Computed values

| Compound | Symmetry | Case | Theory | Remark | Result |
|---|---|---|---|---|---|
| tetragonal Nb₂RuPtSn₂ | I4̄2d | (001) surface, RuPt-terminated, with Nb₂Sn₂ beneath, from the bulk band edges | r²SCAN | - | ionization potential 4.6 eV |
| α-NbPd₃ | - | neutral Pd vacancy, Wyckoff position 2b (0, 0, 0.5), in the Pd-rich limit | r²SCAN | - | defect formation energy 1.9 eV |
| rhombohedral Al₂(CN₂)₃ | R3̄c | N vacancy | r2SCAN with HSE06 band edges | further charges may be stable | E(+1/0) - E_VBM 3.19 eV; E_CBM - E(+1/0) 0.99 eV |
| L21 Co₂TiSn | - | (110) surface, Co₂TiSn-terminated, with Co₂TiSn beneath | r²SCAN | - | E_vac − EF 4.5 eV |
| chalcopyrite lithium aluminum telluride | - | antisite Al on the Te sublattice | r2SCAN+rVV10 with HSE06 band edges | further charges may be stable | unpaired electron count at charge +3 0.00; unpaired electron count at charge +1 0.00; unpaired electron count at charge 0 1; unpaired electron count at charge -1 2; unpaired electron count at charge -2 1 |
| hexagonal AcCl₃ (actinium chloride) | P6₃/m | Se dopant on a Cl site | r2SCAN+rVV10 with HSE06 band edges | further charges may be stable | E(+3/+2) - E_VBM 1.07 eV; E_CBM - E(+3/+2) 5.30 eV; E(+2/+1) - E_VBM 1.49 eV; E_CBM - E(+2/+1) 4.88 eV; E(+1/0) - E_VBM 1.88 eV; E_CBM - E(+1/0) 4.49 eV |
| BN (boron nitride) | - | migration of the Al interstitial, hexagonal, 1+ charge state | RPA+ on HSE06's orbitals | this method missed its lab check | (0 0 1) in-plane migration barrier 0.11 eV |
| orthorhombic Na₂LuMoO₄(PO₄) | Ibca | Lu vacancy, optimal growth conditions for forming the defect | r2SCAN with HSE06 band edges | further charges may be stable | ΔHf (EF = E_VBM + Eg/2) 2.59 eV |
| Cd(OH)Br | P63mc | - | r2SCAN+rVV10 | - | single-layer strain on separation from the parent crystal -0.8 %; interlayer spacing in the crystal 5.25 angstrom; distance of closest approach between atoms of different layers 2.75 angstrom |
| La2Ti2O7 | P21 | Ti on La's site, site 2a at 0.35 0.54 0.89 | r2SCAN with HSE06 band edges | further charges may be stable | E(+1/0) - E_VBM 3.49 eV; E_CBM - E(+1/0) 1.00 eV |
| Y5Sn3 | P63/mcm | dilute Cu solute | r²SCAN | it replaces Sn; with a chemical potential of -2.31 eV for the replaced atom | dissolution energy from the elemental solute 0.14 eV |
| orthorhombic In₂TiO₅ (indium titanate) | Pnma | Ni dopant on an In site, multiplicity 4, Wyckoff letter c, fractional position 0.17, 0.25, 0.74 | r2SCAN with HSE06 band edges | - | emission linewidth at room temperature for electron capture by the 0 charge state 0.66 eV |
| trigonal MoNiP₈ | P3̄1c | (101̄1) surface, terminated by 3 P, with P beneath | r²SCAN | - | E_vac − EF 5.2 eV |
| wurtzite aluminum antimonide | - | (101̄0) surface, AlSb-terminated, with AlSb beneath | r2SCAN+rVV10 | - | γ_surf 0.7 J/m² |
| monoclinic Mg₂Pt₃O₈ | C2/m | self-trapped hole polaron | r²SCAN | no self-trapped carrier was found | stabilisation energy of the self-trapped state 0.00 eV |
| IrSbS | Pca21 | (010) surface, ending in S over Ir, from the bulk band edges | r²SCAN | - | conduction band minimum below the vacuum level 4.6 eV |